DFT results

Compound & Symmetry & System & Functional & Remark & Result \\
\hline
antipolar orthorhombic HfO$_{2}$ (Pbca) with Y substituting 12.5% of cation sites and 3.12% compensating O-site vacancies, dopants ordered plane by plane into adjacent cation planes perpendicular to the polar phase's b axis & - & stress-free, Hf28Y4O62 cell & r2SCAN+rVV10 & - & minimum pseudocubic lattice parameter 5.061 Å; intermediate pseudocubic lattice parameter 5.104 Å; largest of the three pseudocubic cell lengths 5.222 Å \\
As-substituted ZnTe (F-43m, 1.56% As occupancy on the Te site, 2.8×10²⁰ cm⁻³) & - & periodic array of neutral dopants, at the undoped r2SCAN+rVV10 lattice, no spin-orbit coupling & r²SCAN & the same calculation in HSE06 missed its lab check & computed carrier-induced bandgap shift at matched hole density (undoped host, uniform neutralising background) 0.005 eV; absorption-edge upshift ΔE (undoped host + jellium, same hole concentration p) 0.203 eV; hole optical effective mass (undoped host, same hole concentration, jellium background) 0.510 m0; unscreened ħω_p (undoped host, same hole concentration in jellium) 0.867 eV \\
wurtzite gallium nitride & - & (Li$_{Ga}$–As$_{N}$) defect complex, charge 0, atom: As with 3 Ga at 2.34 to 2.35 Å, 1 Li at 2.39 Å and 3 N at 2.82 to 2.89 Å, part of the defect & r²SCAN & HSE06 may give another structure & As Bader charge q (ground state) -0.49 e \\
amorphous SiO$_{2}$ bearing F, in a rearranged configuration & - & one impact of a neutral 50 eV Ar atom, incident at 30° from the normal, on a line that passes 1.22 Å from F at the top and 0.88 Å from O 3.1 Å below the top, slab at 0 K, depths below the host's highest atom, negative above it & r2SCAN molecular dynamics & one trajectory, not a mean; a learned potential made the glass & increase in potential energy at t = 27.7 fs 2.65 eV; increase in potential energy at t = 32.4 fs 4.60 eV; increase in potential energy at t = 49.6 fs 21.47 eV; increase in potential energy at t = 53.8 fs 19.23 eV; increase in potential energy at t = 90.7 fs 22.28 eV; increase in potential energy at t = 127.4 fs 24.55 eV \\
hydroxylated (-111) surface of monoclinic HfO$_{2}$ with 2.3 terminal OH/nm² and 2.3 bridging OH/nm² & - & band of the Hf-Cl stretch of Cl bonded to Hf (mixed with the skeletal bend at Hf bonded to two Cl and three O; 2 modes per cell) at the reacting site before the step (O)2HfCl2* + H2O → (O)2HfCl(OH)* + HCl (earlier: HfCl4 binds at O-H and loses Cl as HCl, then the grafted group loses Cl as HCl to another O-H), 1.3 nm² cell & GGA-PBEsol & such values missed their lab check in r2SCAN+rVV10; less sure, as it couples to atoms that were held & ω$_{harm}$ (intensity-weighted mean) 376 1/cm \\
F-terminated bixbyite Y$_{2}$O$_{3}$(111) (3.1 F nm⁻²) & - & reaction Y* + pyridine(g) → Y(py)* (py = pyridine) at a top Y atom (originally bonded to 3 O and 3 F), 1.94 nm² cell & HSE06-D3(BJ)//r2SCAN+rVV10 & not checked against measurements; a state may be metastable & reaction energy of the ligand's uptake -0.76 eV \\
wurtzite AlN & P63mc & Ge on Al's site next to Ti on Al's site, in its lowest form at each charge & HSE & the pair may not be bound; its two charges lie on unlike sites or axes; not checked against measurements & (+2/+1) charge transition level above the VBM at -1.5% hydrostatic volume change 2.923 eV; (+2/+1) charge transition level above the VBM at +1.5% hydrostatic volume change 2.865 eV; thermodynamic transition level ε(+2/+1) relative to the valence band maximum under -2% biaxial strain in the (001) plane 3.140 eV; thermodynamic transition level ε(+2/+1) relative to the valence band maximum under +2% biaxial strain in the (001) plane 2.641 eV; (+2/+1) charge transition level above the VBM at -1% strain under uniaxial stress along [100], most favorable defect orientation 2.941 eV; (+2/+1) charge transition level above the VBM at +1% strain under uniaxial stress along [100], most favorable defect orientation 2.841 eV \\
amorphous Ga2O3 & - & O atom (bonded to 3 Ga at 1.81 to 2.19 Å), defect-free, quenched sample 6 & LAK on r2SCAN geometries & such values missed their lab check; a learned potential made the glass & ¹⁷O quadrupole coupling constant (C_Q) 5.31 MHz \\